Simulation summary

Calculations on the etch step (*O)2Si(OH)2 + H2O(g) → (*O)Si(OH)3 + *OH (H2O breaking the Si-O back bond; once the site has reacted with 1 H2O) on hydroxylated α-quartz SiO₂(101̄0) with 7.6 vicinal silanols nm⁻² (lateral cell size: 1.31 nm²) with transition-state theory on HSE06-D3(BJ)//r2SCAN+rVV10 with a ωB97M-V cluster correction (remark: r2SCAN+rVV10 missed its lab check on barriers; a higher saddle may lie on the way) yield a base-10 logarithm of the reaction rate in s⁻¹ per unoccupied site, starting from the gaseous reactant at 1 Torr and 25 °C of -18.7, a base-10 logarithm of the reaction rate in s⁻¹ per unoccupied site, starting from the gaseous reactant at 1 Torr and 250 °C of -10.0, a base-10 logarithm of the reaction rate in s⁻¹ per unoccupied site, starting from the gaseous reactant at 1 Torr and 600 °C of -5.3, a log10(k/s⁻¹) for barrier crossing from the adsorbed state at 25 °C of -17.4, a log10(k/s⁻¹) for barrier crossing from the adsorbed state at 250 °C of -4.7 and a log10(k/s⁻¹) for barrier crossing from the adsorbed state at 600 °C of 2.0.